Calculated properties

r²SCAN gives As on Si's site next to interstitial C in 4H-SiC [P63mc] (4H polytype, charge -1, C1 symmetry, local vibrational mode: the 2nd highest of 2) a fraction of the mode's kinetic energy localized on the defect's C atom of 0.46, an E_kin(atom)/E_kin(mode) for one C at 1.45 Å from the defect C of 0.32, a mode KE fraction on one nearby C of 0.07, a fraction of the mode's kinetic energy on one As atom 1.74 Å from the defect C atom of 0.03 and an inclination to the c axis of the motion of the carbon atom in the defect of 59 deg.